* YPt3 (111) (Pm-3m) on top of SrS (100) (Fm-3m): r²SCAN+rVV10 (remark: this method failed a lab check: work of separation) work of separation W_sep 1.20 J m-2
* F-43m SiGe(110) on P41212 SiO2(100): r²SCAN+rVV10 shortest nearest-neighbour distance across the interface 1.67 angstrom
* junction between MgS and HgxMg1−xS (x = 0.125) grown on GaAs(001): HSE06+SOC conduction band offset ΔE_c (positive if lower in MgS) -0.713 eV, valence band offset ΔE_v (positive if lower in Hg0.125Mg0.875S) -0.406 eV, theoretical E_g(MgS) 4.534 eV, theoretical E_g(Hg0.125Mg0.875S) 3.415 eV
* BaCu2Se2 (001) (Pnma) on top of Ag2BaGeS4 (110) (I-42m): r²SCAN+rVV10 work of separation W_sep 1.05 J m-2, shortest nearest-neighbour distance across the interface 2.22 angstrom, interface dipole barrier 0.59 eV
* TiRu (110) (Pm-3m) on top of ZnPdF6 (01-12) (R-3): r²SCAN+rVV10 (remark: this method failed a lab check: work of separation) work of separation W_sep 4.80 J m-2
* FePt (100) (P4/mmm) on top of Ag2O3 (110) (Fdd2): r²SCAN+rVV10 shortest nearest-neighbour distance across the interface 1.83 angstrom, interface dipole barrier -2.66 eV
* amorphous SiO2/predominantly crystalline HfO2 with an oxide layer of 50% barium and 50% thallium at 10.9×10¹⁴ cations/cm²: r2SCAN (remark: a learned potential made the glass; this method failed its lab check) change in threshold voltage -1.543 V, thickness gain 4.323 angstrom, energy per cation with respect to the bulk crystalline oxide -0.864 eV
* YSn3/AlAs (001) Schottky junction: r²SCAN with HSE06 band edges (remark: this method failed its lab check) Schottky barrier height for electrons 0.66 eV, Schottky barrier height for holes 1.34 eV